## cobalt(001) in Fm-3m, 13.8 Å thick
PBEsol results
magnetic moment per atom: 1.69 Bohr magnetons per atom